Simulation summary

According to ωB97M-V//ωB97X-D3(BJ), gaseous BH2(OMe) (name: methoxyborane) has a O 2p share of the orbital emptied by vertical ionization of 39 %, a H 1s share of the orbital emptied by vertical ionization of 38 %, a B 2p share of the orbital emptied by vertical ionization of 14 %, a share of the orbital emptied by vertical ionization that lies outside the free atoms' occupied shells of 4 % and a root-mean-square radius of the orbital emptied by vertical ionization of 1.6 Å.
At the ωB97M-V//ωB97X-D3(BJ) level, gaseous Ga(OAc)3 (name: tris(acetato)gallium) shows a O 2p share of the orbital emptied by vertical ionization of 94 % and a root-mean-square radius of the orbital emptied by vertical ionization of 2.3 Å.